Computed values

With HSE06 ΔSCF on r2SCAN+rVV10 geometries, we obtain for a C atom (bonded to 3 H and In; C-In 2.16 Å) of intact adsorbed InMe3 on bare (-111) surface of monoclinic ZrO₂ (coverage 0.75 per nm²) (remark: not checked against measurements) a C 1s CLS (ref.: C bonded to 3 H and In in InMe3 gas) of -1.03 eV.
With r2SCAN ΔSCF on r2SCAN+rVV10 geometries, we obtain for a C atom (bonded to H, 2 C and Zr; one of 5 alike) of intact adsorbed ZrCp(NMe2)3 on a-Si₃N₄ with 4.3 NH₂/nm² and 4.3 NH/nm² (coverage 0.86 per nm²) (remark: not checked against measurements; one small patch, and a learned potential made the glass; the surface is metastable, as it has a lower form; partly dissociated, with a bond stretched by over 18%; a bond of the surface opens) a ΔEB(C 1s) relative to C(H, 2 C, Zr) in gaseous ZrCp(NMe2)3 of -0.27 eV.
Calculations on a C atom (in C12H29N3Ta; bonded to 3 H and C; one of 7 alike) of the adsorbed product of the step O-H* + Ta(NtBu)(NEt2)3 → O-Ta(NtBu)(NEt2)2* + HNEt2 on amorphous HfO2 with 6.7 OH per nm² (coverage 0.84 per nm²) with HSE06 ΔSCF on r2SCAN+rVV10 geometries (remark: not checked against measurements; one small patch, and a learned potential made the glass; the product may have lower forms) yield a core-level C 1s binding-energy shift (relative to C bonded to 3 H and C in gaseous Ta(NtBu)(NEt2)3, C-C 1.53 Å) of -0.65 eV.
With r2SCAN ΔSCF on r2SCAN+rVV10 geometries, we obtain for a C atom (in a molecule with no bond to the surface; bonded to 2 H, N and C) of intact adsorbed HNEtMe on (101) face of alpha-cristobalite SiO₂ carrying 4.9 hydroxyls per square nanometre as single silanols (coverage 0.61 per nm²) (remark: not checked against measurements; at best metastable, as a reacted form is lower) a core-level C 1s binding-energy shift (relative to C bonded to 2 H, N and C in gaseous HNEtMe) of 0.31 eV, an initial-state part of the C 1s shift (relative to C bonded to 2 H, N and C in gaseous HNEtMe) of 0.99 eV and a final-state (screening) part of the C 1s shift (relative to C bonded to 2 H, N and C in gaseous HNEtMe) of -0.68 eV.
With HSE06 ΔSCF on r2SCAN geometries, we obtain for S_C-Hᵢ in C (carbon) (Fd-3m) (charge -1, atom: C with 3 C at 1.45 to 1.54 Å and 1 S at 1.71 Å, 1.7 Å from the defect) (remark: such values missed their lab check; one k-point can split like atoms by about 0.3 eV) a change in carbon 1s binding energy from its perfect-crystal value of -2.53 eV.
With HSE06 ΔSCF, we obtain for a C atom (bonded to 1 H at 1.11 Å and 3 Si at 1.94 to 1.99 Å; bonded to the added H; 6.9 Å into the 4H-SiC from the other interface) at interstitial H (charge +1; 7.3 Å into the 4H-SiC from the interface) in a stack of SiO₂/4H-SiC(11-20) system with nitrogen incorporation (remark: atoms' shifts narrowly missed their lab check; one small model of the interface) a XPS binding-energy shift of C 1s from the same atom's defect-free value of 1.64 eV.
Calculations on a C atom (in a molecule with no bond to the surface; bonded to H and 2 N; C-N 1.33 to 1.35 Å) of intact adsorbed 1,2,4-triazole on hydroxylated α-Al₂O₃(0001) (15.3 bridging OH/nm²) (coverage 0.73 per nm²) with PBEsol ΔSCF on r2SCAN+rVV10 geometries (remark: not checked against measurements) yield a core-level C 1s binding-energy shift (relative to C bonded to H and 2 N in gaseous triazole, 1.32 and 1.36 Å from its heavy neighbours) of -1.31 eV.
With HSE06 ΔSCF on r2SCAN geometries, we obtain for the point defect Tc_Si in 4H-silicon carbide (P6₃mc) (4H polytype, charge -1, on the Si site with 4 C at 1.89 to 1.90 Å, atom: C with 3 Si at 1.83 Å and 1 Tc at 2.03 Å, 2.0 Å from the defect) (remark: such values missed their lab check) a ΔEB(C 1s) relative to the same site in the perfect lattice of -1.06 eV and a C 1s core-level binding energy shift relative to the average over C sites in the perfect crystal of -1.08 eV.
Calculations on a C atom (bonded to 3 H and N; one of 8 alike) of intact adsorbed Ti(NMe2)4 on bare, unpassivated amorphous InGaZnO₄ (coverage 0.86 per nm²) with HSE06 ΔSCF on r2SCAN+rVV10 geometries (remark: not checked against measurements; one small patch, and a learned potential made the glass; at best metastable, as a reacted form is lower) yield a core-level C 1s binding-energy shift relative to C bonded to 3 H and N in gaseous Ti(NMe2)4, a mean over 8 such atoms of 0.39 eV.
Calculations on a C atom (in C8H23N4Zr; bonded to 3 H and N; one of 7 alike) of reacted Zr(NMe2)4 (split into C8H23N4Zr (on W) and H (on W)) on bare W(110) (coverage 0.88 per nm²) with PBEsol ΔSCF on r2SCAN+rVV10 geometries (remark: not checked against measurements; other products may be lower) yield a core-level C 1s binding-energy shift (relative to C bonded to 3 H and N in gaseous Zr(NMe2)4, a mean over 8 such atoms, after adding the adsorbate-free surface's work function) of -0.56 eV.
Calculations on a C atom (in C3H7O; bonded to H, O and 2 C) of reacted acetone (turned into C3H7O (with H from the slab, on Si)) on H/Si(111) (1 ML, one H on each top Si) (coverage 0.87 per nm²) with PBEsol ΔSCF on r2SCAN+rVV10 geometries (remark: not checked against measurements; other products may be lower) yield a core-level C 1s binding-energy shift (relative to C bonded to O and 2 C in gaseous acetone) of -2.73 eV.
Calculations on a C atom (bonded to 3 H and C) of intact adsorbed Pt(MeCp)Me3 on bare Ru(0001) (coverage 0.99 per nm²) with r2SCAN ΔSCF on r2SCAN+rVV10 geometries (remark: not checked against measurements; partly dissociated, with a bond stretched by over 18%; at best metastable, as a reacted form is lower) yield a core-level C 1s binding-energy shift (relative to C bonded to 3 H and C in gaseous Pt(MeCp)Me3, after adding the adsorbate-free surface's work function) of -1.10 eV and an initial-state part of the C 1s shift (relative to C bonded to 3 H and C in gaseous Pt(MeCp)Me3, after adding the adsorbate-free surface's work function) of 0.92 eV.
Calculations on a C atom (bonded to 3 H and Si; one of 3 alike) of intact adsorbed SiHMe3 on clean Ge(100)-p(2×2) with buckled dimers (coverage 0.78 per nm²) with HSE06 ΔSCF on r2SCAN+rVV10 geometries (remark: not checked against measurements) yield a core-level C 1s binding-energy shift (relative to C bonded to 3 H and Si in gaseous SiHMe3) of -0.75 eV.
Calculations on a C atom (in C3H9Si; bonded to 3 H and Si; one of 3 alike) of the adsorbed product of the step SiMe3(NMe2) → SiMe3* + NMe2* on bare (010) β-Ga₂O₃ (coverage 0.73 per nm²) with HSE06 ΔSCF on r2SCAN+rVV10 geometries (remark: not checked against measurements; the surface is metastable, as it has a lower form; the product may have lower forms) yield a C 1s BE shift referenced to C attached to 3 H and one Si in TMSDMA vapor of 0.28 eV.
With r2SCAN ΔSCF on r2SCAN+rVV10 geometries, we obtain for a C atom (bonded to 2 H, C and S) of intact adsorbed EtSH on pristine In₀.₅Ga₀.₅As (110) facet (coverage 0.69 per nm²) (remark: not checked against measurements; the alloy is an ordered stand-in) a core-level binding-energy shift of C 1s with respect to C bonded to 2 H, C and S in EtSH vapor of -1.00 eV, an initial-state part of the C 1s shift (relative to C bonded to 2 H, C and S in gaseous EtSH) of 0.94 eV and a final-state (screening) part of the C 1s shift (relative to C bonded to 2 H, C and S in gaseous EtSH) of -1.94 eV.
With PBEsol ΔSCF on r2SCAN+rVV10 geometries, we obtain for a C atom (bonded to H, 2 C and Ru, and to Mo of the surface) of intact adsorbed Ru(EtCp)2 on bare Mo(110) surface (coverage 0.89 per nm²) (remark: not checked against measurements; partly dissociated, with a bond stretched by over 18%) an EB(C 1s) + Φ(adsorbate-free surface) − EB(C 1s of C bonded to H, 2 C and Ru in gaseous Ru(EtCp)2, heavy neighbors at 1.43, 1.43 and 2.18 Å) of -0.89 eV.
Calculations on a C atom (in CH3; bonded to 3 H, and to Pd of the surface; one of 2 alike) of reacted GaMe3 (split into CH3Ga (on Pd) and 2 × CH3 (on Pd)) on bare Pd(111) (coverage 0.95 per nm²) with PBEsol ΔSCF on r2SCAN+rVV10 geometries (remark: not checked against measurements; other products may be lower) yield a work-function-corrected C 1s BE shift (adsorbate-free surface Φ added) relative to C coordinated to 3 H and one Ga in trimethylgallium (TMG) vapor of -1.35 eV.
With HSE06 ΔSCF on r2SCAN+rVV10 geometries, we obtain for a C atom (in C4H10AlO; bonded to 3 H and C; one of 2 alike) of the adsorbed product of the step AlMe2(OiPr) → AlMe(OiPr)* + Me* on clean wz-ZnO(10-10) surface (coverage 0.75 per nm²) (remark: not checked against measurements; the product may have lower forms) a C 1s core-level shift with respect to C bound to 3 H and one C in gas-phase dimethylaluminum isopropoxide (DMAI) of -0.54 eV.
With HSE06 ΔSCF on r2SCAN+rVV10 geometries, we obtain for a C atom (in C2H6Ga; bonded to 3 H and Ga, and to Al of the surface) of reacted GaMe3 (split into C2H6Ga (on Al and F) and CH3 (on Al)) on (0001)-oriented AlN with three-quarters of a monolayer of fluorine atoms, referenced to the topmost aluminum layer (coverage 1.00 per nm²) (remark: not checked against measurements; the slab has an unscreened polarization field; other products may be lower) a shift in carbon 1s binding energy from that of carbon bonded to 3 H and Ga in trimethylgallium vapour of 0.95 eV.